Relaxed structures from a DFT study of Pd on In's site in In3AlAs4 (P-43m)

They can include metastable forms and reference structures, such as a clean host or a free molecule. Learned potentials proposed many of the starting structures, and made any amorphous part.

A periodic cell (Al6As24In17Pd, charge -1), relaxed in r2SCAN+rVV10:
48
Lattice="-5.9727 -5.9727 5.9727 -5.9727 5.9727 5.9727 -5.9727 0 -11.9455" pbc="T T T"
In -8.798 0.046 -8.941
As -7.145 1.451 -7.427
In -8.8 2.948 -6.014
In -9.113 -3.025 -5.933
Al -6.015 -0.068 -5.889
As -10.463 1.472 -4.575
As -10.769 -4.517 -4.513
As -7.511 -1.473 -4.499
As -13.089 -1.439 -4.527
As -4.576 1.422 -4.508
Pd -11.951 -2.982 -2.985
In -14.79 -0.058 -3.044
In -2.983 0.007 -2.987
In -11.942 2.977 -2.985
In -6.034 -2.99 -2.949
In -9.097 -0.058 -2.93
In -5.991 2.998 -2.941
As -16.376 -1.473 -1.473
As -10.804 -1.442 -1.45
As -4.555 -1.428 -1.432
As -7.432 1.387 -1.423
As -13.422 1.473 -1.397
As -10.536 4.519 -1.379
In -9.109 -2.943 -0.059
Al -5.953 0.012 0.015
In -8.947 2.969 0.013
Al -11.998 0.066 0.063
As -7.434 -1.439 1.388
As -4.451 1.429 1.418
As -7.388 4.542 1.431
As -13.404 -1.381 1.5
As -10.526 1.459 1.474
In -5.945 -2.975 2.942
In -5.905 2.985 2.947
In -15.087 0.048 2.965
In -8.956 -0.007 2.987
As -7.359 -4.554 4.507
As -4.509 -1.38 4.479
As -7.386 1.46 4.497
As -10.482 -1.436 4.587
As -13.461 1.43 4.554
Al -5.918 0.069 5.913
Al -5.922 5.905 5.895
In -8.804 -2.947 6.025
Al -11.964 0.013 5.961
In -8.969 2.971 5.955
As -10.482 1.388 7.396
As -7.377 4.515 7.354

A periodic cell (Al6As24In17Pd, charge -1, atomic moments summing to 1.3 μB), relaxed in r2SCAN+rVV10 with forces of up to 0.11 eV/Å left:
48
Lattice="-5.9727 -5.9727 5.9727 -5.9727 5.9727 5.9727 -5.9727 0 -11.9455" pbc="T T T"
In -8.854 0.08 -8.949
As -7.265 1.581 -7.477
As -10.462 -1.391 -7.441
In -8.996 -3.025 -5.988
Al -11.925 -0.046 -5.955
Al -6.013 0.044 -5.973
In -8.916 2.947 -5.973
As -10.653 -4.471 -4.565
As -7.454 -1.421 -4.555
As -13.212 -1.578 -4.475
As -10.51 1.418 -4.535
As -4.562 1.434 -4.518
Pd -11.819 -2.994 -2.981
In -6.011 -2.964 -2.978
In -14.833 -0.091 -3.027
In -2.99 -0.006 -2.994
In -11.945 2.989 -2.989
In -6.012 2.993 -2.969
In -9.059 -0.085 -2.934
As -16.444 -1.461 -1.448
As -10.682 -1.492 -1.402
As -4.545 -1.432 -1.421
As -13.371 1.42 -1.435
As -7.44 1.395 -1.433
As -10.543 4.567 -1.415
In -9.013 -2.952 0.003
Al -11.963 0.012 0.047
Al -5.971 0.008 0.008
In -8.97 2.991 -0.013
As -7.4 -1.427 1.434
As -4.508 1.431 1.411
As -7.397 4.531 1.427
As -13.424 -1.398 1.474
As -10.522 1.457 1.456
In -5.929 -2.979 2.972
In -8.96 0.007 2.995
In -15.041 0.078 2.954
In -5.946 2.966 2.978
As -7.389 -4.544 4.506
As -13.422 1.445 4.549
As -10.515 -1.433 4.555
As -7.385 1.413 4.561
In -8.899 -2.966 5.98
Al -11.957 0.013 5.964
In -8.954 2.979 5.982
As -10.479 1.389 7.411
As -7.38 4.556 7.378
Al -11.912 -0.01 11.889

A periodic cell (Al6As24In17Pd, charge +1), relaxed in r2SCAN+rVV10:
48
Lattice="-5.9727 -5.9727 5.9727 -5.9727 5.9727 5.9727 -5.9727 0 -11.9455" pbc="T T T"
As -7.365 -1.396 -10.541
In -8.805 0.147 -8.992
As -7.266 1.643 -7.369
In -8.938 -2.973 -6.072
Al -11.859 -0.037 -6.005
Al -5.954 0.054 -5.922
In -8.973 3.006 -5.887
As -10.657 -4.367 -4.62
As -7.436 -1.427 -4.569
As -13.164 -1.623 -4.542
As -10.521 1.399 -4.513
As -4.563 1.453 -4.468
Pd -11.885 -3.039 -2.984
In -5.982 -2.986 -2.993
In -14.815 -0.141 -3.009
In -9.068 -0.134 -2.962
In -2.988 -0.028 -2.994
In -11.944 3.005 -2.988
In -6.043 2.993 -2.933
As -13.358 1.396 -1.458
As -10.731 -1.579 -1.39
As -16.459 -1.443 -1.419
As -4.54 -1.448 -1.422
As -7.474 1.354 -1.437
As -10.553 4.582 -1.408
Al -5.969 -0.007 -0.004
In -8.968 2.984 -0.022
In -8.983 -3 0.051
Al -12.024 -0.013 0.065
As -7.4 -1.419 1.431
As -10.521 1.418 1.414
As -4.526 1.444 1.411
As -7.401 4.516 1.426
As -13.47 -1.36 1.535
In -5.897 -2.98 2.932
In -8.958 0.008 2.994
In -15.083 0.148 3.011
In -5.964 2.966 2.993
As -4.445 -1.36 4.445
As -7.383 -4.524 4.46
As -10.519 -1.423 4.553
As -7.387 1.399 4.583
As -13.397 1.454 4.559
Al -5.992 -5.945 5.892
In -8.931 -3.014 5.924
Al -11.953 -0.002 5.981
In -8.952 2.98 5.993
As -10.439 1.35 7.415

A periodic cell (Al6As24In17Pd, charge +1, atomic moments summing to 1.3 μB), relaxed in r2SCAN+rVV10:
48
Lattice="-5.9727 -5.9727 5.9727 -5.9727 5.9727 5.9727 -5.9727 0 -11.9455" pbc="T T T"
In -8.862 0.038 -8.988
As -7.24 1.497 -7.453
In -9.029 -2.978 -5.965
Al -11.873 0.03 -6
In -8.885 2.996 -5.982
Al -5.951 -0.015 -5.938
As -10.477 1.453 -4.554
As -10.679 -4.469 -4.483
As -13.177 -1.487 -4.491
As -7.443 -1.435 -4.545
As -4.562 1.442 -4.51
Pd -11.95 -2.984 -2.983
In -5.991 -2.991 -2.987
In -14.866 -0.041 -2.995
In -9.016 -0.04 -2.978
In -2.984 0 -2.987
In -11.942 2.99 -2.986
In -5.993 2.992 -2.941
As -10.713 -1.488 -1.483
As -16.445 -1.431 -1.424
As -4.549 -1.431 -1.439
As -7.435 1.394 -1.422
As -13.407 1.456 -1.417
As -10.523 4.524 -1.397
In -9.025 -2.995 -0.028
Al -12.015 0.029 0.028
Al -5.965 -0.001 -0.001
In -8.948 2.971 0.021
As -7.425 -1.436 1.395
As -10.521 1.414 1.433
As -4.514 1.432 1.427
As -7.394 4.538 1.44
As -13.404 -1.391 1.487
In -5.942 -2.984 2.939
In -15.022 0.04 3.015
In -8.956 -0.015 2.986
In -5.946 2.984 2.986
As -7.376 -4.531 4.51
As -4.512 -1.392 4.49
As -13.397 1.433 4.547
As -7.388 1.415 4.538
As -10.491 -1.432 4.578
In -8.966 2.97 5.946
Al -5.991 5.96 5.942
In -8.889 -2.995 5.995
Al -11.952 -0.002 5.978
As -10.476 1.392 7.392
As -7.391 4.521 7.37

A periodic cell (Al6As24In17Pd, charge +3), relaxed in r2SCAN+rVV10:
48
Lattice="-5.9727 -5.9727 5.9727 -5.9727 5.9727 5.9727 -5.9727 0 -11.9455" pbc="T T T"
As -7.285 1.546 -7.483
In -8.972 -2.948 -5.994
Al -11.863 0 -5.985
Al -5.9 0.023 -5.975
In -8.943 3.027 -5.953
As -7.396 -1.41 -4.582
As -13.221 -1.551 -4.468
As -10.491 1.427 -4.538
As -4.553 1.464 -4.515
As -10.65 -4.413 -4.45
Pd -11.952 -2.978 -2.979
In -14.917 -0.036 -2.959
In -8.959 -0.033 -3.01
In -2.986 -0.006 -2.99
In -11.939 2.996 -2.987
In -5.997 2.986 -2.941
As -10.669 -1.545 -1.505
As -16.495 -1.401 -1.382
As -4.542 -1.428 -1.442
As -13.391 1.436 -1.432
As -7.435 1.391 -1.42
As -10.511 4.532 -1.415
In -8.953 -3.031 -0.005
Al -12.022 0.004 0.012
Al -5.971 -0.009 -0.009
Al -0.079 0.025 0.004
In -8.939 2.975 0.023
As -7.414 -1.431 1.4
As -10.507 1.39 1.401
As -4.566 1.435 1.44
As -7.394 4.542 1.447
As -13.404 -1.397 1.479
In -5.937 -2.996 2.931
In -2.935 0.039 2.929
In -14.98 0.047 3.048
In -8.954 -0.022 2.985
In -11.925 2.986 2.952
In -5.981 2.989 3.019
As -7.39 -4.508 4.511
As -4.516 -1.406 4.497
As -13.344 1.439 4.535
As -10.502 -1.426 4.569
As -7.394 1.388 4.57
In -8.97 2.97 5.942
In -8.965 -3.032 5.97
Al -11.946 -0.01 5.985
As -10.47 1.384 7.388
As -7.406 4.526 7.391

A periodic cell (Al6As24In17Pd, charge -3), relaxed in r2SCAN+rVV10:
48
Lattice="-5.9727 -5.9727 5.9727 -5.9727 5.9727 5.9727 -5.9727 0 -11.9455" pbc="T T T"
In -8.894 0.019 -8.87
As -7.239 1.501 -7.52
As -10.519 -1.436 -7.388
In -8.881 2.873 -6.051
Al -6.073 -0.015 -5.99
In -9.057 -3.096 -5.916
As -10.516 1.42 -4.562
As -4.565 1.403 -4.569
As -13.235 -1.521 -4.473
As -7.481 -1.457 -4.532
As -10.695 -4.475 -4.447
Pd -11.947 -2.965 -2.996
In -6.035 -2.982 -2.973
In -2.998 0.004 -2.998
In -11.955 2.958 -2.995
In -9.059 -0.061 -2.922
As -16.431 -1.457 -1.457
As -10.677 -1.515 -1.512
As -4.562 -1.431 -1.428
As -13.396 1.421 -1.43
As -7.404 1.421 -1.446
As -10.538 4.545 -1.433
In -9.053 -2.922 -0.064
Al -17.842 -0.018 0.001
Al -11.919 -0.021 -0.033
Al -5.972 0.02 0.02
In -8.975 2.979 -0.024
As -13.393 -1.44 1.396
As -7.417 -1.438 1.423
As -4.486 1.416 1.425
As -10.541 1.452 1.444
As -7.403 4.539 1.41
In -15.018 0.017 2.88
In -11.959 -2.982 2.953
In -5.981 -2.984 3.003
In -8.969 0.012 2.978
In -5.929 2.989 2.956
As -7.403 -4.574 4.549
As -10.524 -1.436 4.536
As -13.452 1.416 4.528
As -7.395 1.451 4.512
Al -11.968 0.021 5.937
In -8.885 -2.922 6.014
Al -6.024 -0.024 5.992
In -8.963 2.978 5.975
As -10.535 1.422 7.4
As -7.403 4.541 7.391
In -8.882 -0.06 8.874

A periodic cell (Al6As24In17Pd, charge -2, atomic moments summing to 0.7 μB), relaxed in r2SCAN+rVV10:
48
Lattice="-5.9727 -5.9727 5.9727 -5.9727 5.9727 5.9727 -5.9727 0 -11.9455" pbc="T T T"
In -8.835 0.036 -8.909
As -7.198 1.473 -7.455
In -8.836 2.921 -6.021
In -9.078 -3.051 -5.927
Al -6.047 -0.04 -5.927
As -10.484 1.453 -4.564
As -10.713 -4.498 -4.488
As -13.155 -1.47 -4.504
As -7.494 -1.464 -4.502
As -4.569 1.415 -4.529
In -14.81 -0.052 -3.058
Pd -11.946 -2.982 -2.988
In -2.984 0.011 -2.987
In -11.942 2.972 -2.985
In -5.985 2.998 -2.97
In -6.033 -2.984 -2.949
In -9.077 -0.053 -2.917
As -16.392 -1.463 -1.47
As -10.734 -1.472 -1.471
As -4.552 -1.425 -1.425
As -7.416 1.408 -1.427
As -13.401 1.452 -1.407
As -10.536 4.537 -1.396
In -9.082 -2.927 -0.052
Al -17.839 -0.041 -0.042
Al -11.95 0.028 0.025
Al -5.956 0.021 0.021
In -8.959 2.978 0.003
As -7.42 -1.434 1.408
As -4.457 1.426 1.42
As -7.391 4.544 1.426
As -13.392 -1.403 1.46
As -10.53 1.462 1.471
In -15.049 0.036 2.934
In -5.906 2.989 2.949
In -5.954 -2.974 2.972
In -8.957 0.006 2.988
As -7.37 -4.559 4.529
As -4.521 -1.399 4.515
As -7.382 1.463 4.502
As -10.496 -1.432 4.568
As -13.455 1.426 4.553
In -8.832 -2.929 6.021
Al -11.961 0.021 5.957
Al -5.965 0.03 5.951
In -8.957 2.98 5.967
As -10.498 1.41 7.4
As -7.377 4.532 7.37

A periodic cell (Al6As24In17Pd, atomic moments summing to 0.6 μB), relaxed in r2SCAN+rVV10:
48
Lattice="-5.9727 -5.9727 5.9727 -5.9727 5.9727 5.9727 -5.9727 0 -11.9455" pbc="T T T"
In -8.826 0.063 -8.988
As -7.186 1.549 -7.519
In -9.053 -3.001 -5.977
Al -11.87 -0.007 -5.979
Al -5.988 0.008 -5.964
In -8.845 2.966 -6.011
As -10.719 -4.54 -4.585
As -7.476 -1.426 -4.553
As -10.465 1.452 -4.565
As -13.12 -1.553 -4.455
As -4.576 1.436 -4.518
Pd -11.695 -2.987 -2.986
In -6.021 -2.963 -2.974
In -14.814 -0.087 -3.014
In -2.994 -0.004 -3.005
In -11.943 2.981 -2.998
In -9.057 -0.054 -2.949
In -5.998 2.992 -2.941
As -16.422 -1.482 -1.468
As -10.753 -1.415 -1.395
As -4.548 -1.431 -1.433
As -7.438 1.388 -1.421
As -13.403 1.452 -1.416
As -10.54 4.529 -1.401
In -9.053 -2.963 -0.027
Al -5.965 -0.005 0.002
In -8.958 2.976 0.009
Al -12.005 0.078 0.09
As -7.421 -1.436 1.406
As -4.497 1.42 1.406
As -7.392 4.526 1.434
As -13.409 -1.392 1.493
As -10.518 1.459 1.479
In -5.932 -2.986 2.939
In -15.062 0.047 2.976
In -8.957 -0.014 2.999
In -5.94 2.947 2.966
As -7.377 -4.55 4.488
As -4.491 -1.379 4.47
As -13.434 1.439 4.541
As -10.485 -1.447 4.588
As -7.38 1.399 4.553
Al -5.97 5.898 5.869
In -8.845 -2.988 6.011
Al -11.959 0.002 5.967
In -8.973 2.955 5.953
As -10.468 1.368 7.403
As -7.39 4.513 7.351

A periodic cell (Al6As24In17Pd, atomic moments summing to 1.9 μB), relaxed in r2SCAN+rVV10:
48
Lattice="-5.9727 -5.9727 5.9727 -5.9727 5.9727 5.9727 -5.9727 0 -11.9455" pbc="T T T"
In -8.919 0.025 -8.957
As -7.311 1.51 -7.485
As -10.501 -1.415 -7.412
In -8.988 -2.996 -5.954
Al -5.961 0.025 -5.994
In -8.924 2.976 -5.994
Al -11.955 -5.944 -5.948
Al -11.925 -0.02 -5.949
As -7.408 -1.414 -4.567
As -10.61 -4.451 -4.454
As -13.274 -1.515 -4.464
As -10.498 1.434 -4.547
As -4.543 1.44 -4.537
Pd -11.948 -2.982 -2.981
In -14.898 -0.034 -2.991
In -8.986 -0.034 -2.984
In -2.985 0.001 -2.987
In -11.941 2.988 -2.986
In -5.98 2.991 -2.977
As -10.613 -1.512 -1.51
As -16.478 -1.409 -1.402
As -4.546 -1.433 -1.436
As -13.387 1.436 -1.425
As -7.415 1.411 -1.436
As -10.509 4.541 -1.423
In -8.986 -2.983 -0.032
Al -11.962 -0.019 -0.024
Al -5.97 0.003 0.002
In -8.951 2.978 0.003
As -13.389 -1.413 1.44
As -7.412 -1.434 1.412
As -10.515 1.41 1.415
As -4.537 1.432 1.437
As -7.396 4.538 1.439
In -5.96 -2.984 2.974
In -14.969 0.03 2.982
In -8.957 -0.006 2.986
In -11.951 2.987 2.966
In -5.959 2.99 3.008
As -7.398 -4.532 4.535
As -13.374 1.431 4.537
As -10.504 -1.432 4.56
As -7.394 1.41 4.557
In -8.928 -2.982 6.001
Al -11.947 0.003 5.975
In -8.96 2.978 5.966
As -10.496 1.412 7.406
As -7.403 4.538 7.397

A periodic cell (Al6As24In17Pd, charge +2, atomic moments summing to 0.6 μB), relaxed in r2SCAN+rVV10:
48
Lattice="-5.9727 -5.9727 5.9727 -5.9727 5.9727 5.9727 -5.9727 0 -11.9455" pbc="T T T"
In -8.849 0.101 -9.014
As -7.277 1.603 -7.428
In -8.952 -2.955 -6.038
Al -11.858 -0.015 -6.001
Al -5.928 0.043 -5.949
In -8.963 3.02 -5.922
As -7.416 -1.416 -4.578
As -10.655 -4.382 -4.543
As -13.199 -1.581 -4.52
As -10.508 1.416 -4.526
As -4.562 1.464 -4.49
Pd -11.925 -2.994 -2.986
In -14.867 -0.088 -2.992
In -9.015 -0.083 -2.989
In -2.988 -0.017 -2.997
In -11.944 3.005 -2.99
In -6.031 2.995 -2.941
As -13.379 1.418 -1.452
As -10.703 -1.558 -1.443
As -16.478 -1.422 -1.409
As -4.542 -1.434 -1.433
As -7.459 1.375 -1.431
As -10.536 4.561 -1.414
In -8.966 -3.013 0.028
Al -12.028 0.002 0.037
Al -5.971 -0.004 -0.01
In -8.96 2.982 -0.004
As -7.407 -1.419 1.415
As -10.521 1.41 1.405
As -4.543 1.444 1.417
As -7.399 4.53 1.429
As -13.444 -1.372 1.504
In -5.91 -2.98 2.926
In -8.96 -0.001 2.986
In -15.04 0.105 3.027
In -11.943 2.99 2.97
In -5.974 2.977 2.996
As -7.383 -4.512 4.474
As -4.473 -1.375 4.463
As -13.376 1.45 4.546
As -10.514 -1.422 4.555
As -7.389 1.395 4.571
Al -6.019 -5.944 5.924
In -8.95 -3.023 5.932
Al -11.952 -0.003 5.978
In -8.958 2.978 5.962
As -10.454 1.371 7.394
As -7.381 4.556 7.376

A periodic cell (Al12As48In35Pd, charge +2, atomic moments summing to 0.6 μB), relaxed in r2SCAN+rVV10:
96
Lattice="5.9727 11.9455 5.9727 5.9727 5.9727 -11.9455 -5.9727 11.9455 -5.9727" pbc="T T T"
As 1.292 19.456 -16.423
In 0.008 14.935 -14.936
In 2.93 17.982 -14.933
As 1.441 16.488 -13.379
As 4.527 19.355 -13.375
As 4.503 25.288 -13.378
In -2.972 14.944 -11.958
In 3.017 8.977 -11.949
Al 0.015 11.946 -11.944
In 2.999 14.934 -11.947
Al 0.05 17.923 -11.927
Al 5.957 17.922 -11.943
In 2.959 20.91 -11.949
As 1.458 13.355 -10.504
As 7.387 13.385 -10.514
As -1.428 16.505 -10.522
As 4.532 16.502 -10.505
As 1.438 19.358 -10.485
As 4.529 22.474 -10.521
As 4.694 10.429 -10.446
In 3.047 6.047 -8.981
In -0.001 8.973 -8.965
Pd 5.956 8.951 -8.953
In 8.887 11.907 -8.968
In 5.966 14.946 -8.957
In 8.933 17.936 -8.982
In 5.976 20.912 -8.959
In 2.989 23.907 -8.952
In 3.033 11.923 -8.949
In 0.005 14.94 -8.947
In 2.999 17.93 -8.934
In 0.005 20.909 -8.931
As 7.26 10.399 -7.469
As 4.704 7.493 -7.441
As 1.436 10.526 -7.411
As -1.463 13.375 -7.389
As 4.551 13.382 -7.396
As 1.428 16.499 -7.389
As 7.406 16.506 -7.407
As 4.558 19.362 -7.387
As 1.439 22.475 -7.398
As 7.427 22.485 -7.407
As 4.564 25.329 -7.398
Al 0.011 5.986 -5.992
In 3.015 8.992 -5.989
Al 5.926 11.925 -5.964
Al -0.007 11.96 -5.968
In 2.976 14.938 -5.962
In 8.943 14.935 -5.982
In -3.02 14.968 -5.965
Al -0.01 17.923 -5.957
Al 5.982 17.928 -5.971
Al 11.903 17.942 -5.984
In 2.988 20.914 -5.969
As 1.445 7.415 -4.568
As 7.401 13.356 -4.569
As 7.421 19.375 -4.551
As -1.468 10.55 -4.548
As 4.534 10.516 -4.507
As 1.422 13.378 -4.541
As -1.446 16.489 -4.528
As 4.551 16.5 -4.547
As 10.519 16.491 -4.548
As 1.424 19.359 -4.541
As 4.545 22.476 -4.546
In -2.982 5.999 -3.011
In 3.001 5.999 -2.991
In 0 8.999 -3.001
In 2.98 11.976 -2.965
In -0.006 14.938 -2.977
In 5.99 14.955 -2.997
In 2.982 17.932 -2.986
In -0.033 20.901 -2.984
In 2.974 23.905 -3.009
As 1.424 4.554 -1.458
As 7.455 16.534 -1.453
As -1.415 7.404 -1.437
As 4.54 7.404 -1.411
As 1.425 10.53 -1.42
As 4.568 13.393 -1.428
As 1.429 16.497 -1.439
As 4.551 19.357 -1.441
As 1.416 22.484 -1.431
Al 0.025 5.977 -0.015
In 2.986 8.967 0.003
Al 5.979 11.946 -0.004
In 2.993 14.948 -0.009
Al -0.008 17.911 -0.009
In 2.982 20.918 -0.016
As 4.536 10.534 1.431
As 1.416 13.396 1.406
As 7.401 13.391 1.404
As 4.549 16.515 1.41
As 1.419 19.36 1.405
In 5.971 14.943 2.954
As 4.538 13.393 4.514

A periodic cell (Al12As48In35Pd, charge -1), relaxed in r2SCAN+rVV10:
96
Lattice="5.9727 11.9455 5.9727 5.9727 5.9727 -11.9455 -5.9727 11.9455 -5.9727" pbc="T T T"
As 1.169 19.373 -16.464
In 2.859 17.981 -14.99
In 0.009 14.929 -14.938
As 1.437 16.472 -13.366
As 4.447 19.369 -13.392
As 4.476 25.272 -13.392
Al 5.904 17.95 -11.963
In 2.85 20.953 -11.999
Al 5.945 23.886 -11.955
In 3.124 9.009 -11.889
Al 0.035 11.934 -11.937
In -2.967 14.931 -11.946
In 2.993 14.921 -11.947
Al 0.025 17.87 -11.895
As 4.795 10.497 -10.489
As 1.474 13.336 -10.491
As 7.383 13.404 -10.528
As -1.409 16.45 -10.481
As 4.523 16.503 -10.505
As 1.431 19.336 -10.481
As 7.364 19.364 -10.54
As 4.506 22.45 -10.543
In 0.064 8.964 -8.95
Pd 5.982 8.963 -8.96
In 3.118 11.886 -8.993
In 8.93 17.94 -8.982
In 5.967 20.927 -8.952
In 3.143 6.048 -8.922
In 8.803 11.879 -8.922
In 0.008 14.88 -8.922
In 5.962 14.949 -8.95
In 2.99 17.931 -8.916
In 2.997 23.894 -8.949
As 4.819 7.442 -7.429
As 1.506 10.518 -7.4
As 7.135 10.492 -7.413
As -1.466 13.365 -7.357
As 4.535 13.406 -7.375
As 1.399 16.497 -7.379
As 7.404 16.503 -7.396
As 4.568 19.356 -7.368
As 1.433 22.463 -7.389
As 7.449 22.45 -7.381
As 4.57 25.309 -7.392
Al 0.038 5.991 -5.973
In 3.128 8.929 -6.039
Al 0.022 11.936 -5.986
In 8.951 14.926 -5.969
In 2.978 14.961 -5.954
Al -0.063 17.898 -5.955
In 2.984 20.903 -5.951
Al 5.953 12.001 -5.908
In -3.118 14.882 -5.915
Al 6.026 17.948 -5.937
As 1.479 7.441 -4.579
As -1.463 10.565 -4.559
As 10.527 16.471 -4.567
As 1.404 19.323 -4.554
As 4.533 10.541 -4.507
As 1.411 13.395 -4.537
As 7.405 13.408 -4.498
As -1.526 16.478 -4.533
As 4.562 16.519 -4.533
As 7.498 19.369 -4.525
As 4.573 22.451 -4.535
In 0.004 2.989 -2.995
In 2.992 5.974 -3.001
In 0.007 9.005 -3.039
In 5.966 8.962 -2.974
In 2.969 11.974 -2.969
In -0.061 14.936 -2.991
In 2.983 17.931 -2.977
In -0.05 20.859 -3.003
In 2.997 23.878 -2.99
In 6.003 14.993 -2.95
As -1.421 7.441 -1.481
As 1.423 22.411 -1.478
As 1.431 4.557 -1.45
As 4.52 7.413 -1.421
As 1.393 10.552 -1.423
As 4.556 13.402 -1.424
As 1.405 16.489 -1.443
As 7.477 16.549 -1.426
As 4.571 19.354 -1.435
Al 0.004 6.023 -0.055
Al -0.003 23.839 -0.062
In 2.964 8.987 -0.003
Al 5.976 11.954 0.002
In 2.978 14.949 -0.004
In 2.996 20.902 -0.013
As 4.535 10.531 1.423
As 7.414 13.374 1.425
As 4.56 16.503 1.411
As 1.422 19.339 1.407
In 2.99 17.925 2.972
As 4.541 13.363 4.513

A periodic cell (Al12As48In35Pd, charge +1), relaxed in r2SCAN+rVV10 with forces of up to 0.10 eV/Å left:
96
Lattice="5.9727 11.9455 5.9727 5.9727 5.9727 -11.9455 -5.9727 11.9455 -5.9727" pbc="T T T"
As 1.239 19.509 -16.355
In 0.008 14.941 -14.933
In 2.908 17.997 -14.925
As 1.439 16.484 -13.364
As 4.535 19.357 -13.379
As 4.48 25.288 -13.396
In 2.92 20.892 -11.988
Al 5.945 23.888 -11.971
Al 5.91 6.028 -11.922
In 3.034 9.018 -11.933
Al 0.002 11.967 -11.946
In 3.013 14.944 -11.941
Al 0.051 17.869 -11.871
Al 5.969 17.933 -11.945
As 4.506 22.46 -10.551
As 4.735 10.538 -10.538
As 1.45 13.377 -10.511
As -1.416 16.467 -10.486
As 4.556 16.506 -10.502
As 1.456 19.335 -10.472
In 0.014 8.99 -8.955
Pd 5.751 8.982 -8.963
In 3.047 11.926 -8.985
In 8.861 11.894 -8.986
In -3.002 11.97 -8.955
In 5.989 14.95 -8.952
In 8.948 17.943 -8.968
In 5.968 20.923 -8.97
In 2.983 23.898 -8.966
In 3.07 6.046 -8.946
In 0.008 14.924 -8.906
In 3.028 17.929 -8.913
In 0.022 20.907 -8.941
As 7.224 10.368 -7.53
As 4.774 7.428 -7.394
As 1.463 10.536 -7.406
As -1.478 13.392 -7.355
As 4.545 13.394 -7.406
As 1.437 16.51 -7.375
As 7.411 16.518 -7.394
As 4.575 19.379 -7.367
As 1.438 22.478 -7.391
As 7.414 22.498 -7.407
As 4.545 25.332 -7.411
In 2.998 3.002 -5.978
Al 0.012 5.997 -5.993
In 3.054 8.97 -6.012
Al 5.924 11.915 -6.001
Al 0.002 11.966 -5.974
In 8.944 14.931 -5.979
In 2.998 14.954 -5.955
Al -0.003 17.938 -5.952
In 2.992 20.929 -5.954
In -3.067 14.974 -5.926
Al 6.014 17.954 -5.948
As 1.457 7.427 -4.577
As -1.48 10.582 -4.555
As 7.394 13.343 -4.58
As 4.551 10.516 -4.52
As 1.435 13.387 -4.545
As -1.443 16.498 -4.539
As 4.568 16.521 -4.54
As 10.511 16.49 -4.543
As 1.425 19.376 -4.524
As 7.455 19.399 -4.523
As 4.549 22.492 -4.53
In 0.003 3.016 -3.01
In 3.008 6.002 -2.994
In 0.008 9.027 -3.035
In 2.991 11.973 -2.977
In -0.006 14.939 -2.989
In 6.002 14.953 -3.006
In 2.989 17.938 -2.983
In -0.041 20.915 -2.97
As 1.429 4.579 -1.461
As -1.434 7.454 -1.498
As 4.552 7.417 -1.417
As 1.431 10.54 -1.429
As 4.569 13.403 -1.438
As 1.426 16.501 -1.44
As 7.449 16.533 -1.446
As 4.548 19.378 -1.434
As 1.395 22.512 -1.404
Al 0.01 6.056 -0.084
In 2.999 8.985 -0.002
Al 5.982 11.964 -0.003
In 2.992 14.954 -0.015
In 2.97 20.932 -0.017
As 1.423 7.435 1.407
As 4.548 10.548 1.43
As 1.428 13.4 1.416
As 7.405 13.398 1.418
As 4.551 16.518 1.405
As 1.401 19.362 1.391
In 2.974 17.948 2.945
As 4.535 13.418 4.523

A periodic cell (Al12As48In35Pd, charge -2, atomic moments summing to 0.7 μB), relaxed in r2SCAN+rVV10:
96
Lattice="5.9727 11.9455 5.9727 5.9727 5.9727 -11.9455 -5.9727 11.9455 -5.9727" pbc="T T T"
As 1.229 19.395 -16.44
In 2.885 17.975 -15.007
In 2.983 11.95 -14.929
In 0.007 14.945 -14.935
As 1.433 16.495 -13.368
As 4.465 19.356 -13.384
As 4.51 25.292 -13.388
Al 5.941 11.956 -11.962
In 2.976 14.926 -11.955
Al 5.919 17.937 -11.962
In 2.876 20.968 -12.003
In 3.097 9.022 -11.886
Al 0.019 11.942 -11.944
In -2.98 14.934 -11.941
Al -0.022 17.9 -11.93
Al 5.959 23.895 -11.947
As 4.742 10.466 -10.463
As 1.451 13.349 -10.502
As 7.386 13.375 -10.521
As -1.42 16.46 -10.485
As 4.527 16.492 -10.511
As 1.427 19.338 -10.511
As 7.373 19.349 -10.529
As 4.526 22.452 -10.536
In 0.061 8.957 -8.953
Pd 5.979 8.956 -8.959
In -2.968 11.935 -8.956
In 3.092 11.884 -9.02
In 5.963 14.928 -8.954
In 8.947 17.933 -8.962
In 5.967 20.921 -8.954
In 2.995 23.895 -8.959
In 3.107 6.036 -8.897
In 8.839 11.882 -8.899
In 0.002 14.891 -8.939
In 2.978 17.928 -8.942
As 4.753 7.456 -7.451
As 1.502 10.511 -7.402
As 7.195 10.466 -7.444
As -1.438 13.364 -7.37
As 4.539 13.375 -7.386
As 1.409 16.49 -7.388
As 7.401 16.49 -7.397
As 4.559 19.344 -7.382
As 7.423 22.448 -7.385
As 1.428 22.459 -7.4
As 4.557 25.318 -7.398
Al 0.018 5.974 -5.962
In 3.097 8.894 -6.035
In -2.969 8.961 -5.981
Al 0.028 11.923 -5.994
In 2.987 14.939 -5.97
In 8.966 14.93 -5.963
Al -0.051 17.891 -5.961
In 2.986 20.901 -5.962
Al 5.995 11.961 -5.948
In -3.09 14.857 -5.916
Al 6.015 17.939 -5.944
As 1.45 7.42 -4.563
As -1.437 10.548 -4.555
As 10.525 16.492 -4.558
As 1.411 19.323 -4.558
As 4.537 10.527 -4.538
As 1.417 13.384 -4.54
As 7.401 13.402 -4.511
As -1.509 16.48 -4.539
As 4.555 16.504 -4.54
As 7.48 19.354 -4.533
As 4.567 22.449 -4.54
In 0.003 2.983 -2.974
In 2.974 5.962 -2.992
In 0 8.981 -3.022
In 5.963 8.954 -2.994
In 2.976 11.948 -2.985
In -0.058 14.928 -2.993
In 5.988 14.967 -2.955
In 2.983 17.921 -2.98
In -0.024 20.873 -2.997
As -1.426 7.43 -1.459
As 1.431 22.425 -1.465
As 1.429 4.547 -1.423
As 4.525 7.404 -1.426
As 1.403 10.535 -1.424
As 4.544 13.381 -1.424
As 1.407 16.483 -1.439
As 7.438 16.524 -1.424
As 4.566 19.346 -1.434
In 2.961 8.964 0.004
Al 5.975 11.945 0.004
In 2.975 14.937 0.001
Al 0.035 23.871 -0.021
As 4.535 10.52 1.423
As 7.408 13.369 1.432
As 4.546 16.488 1.428
As 1.43 19.348 1.419
As 4.544 13.361 4.542
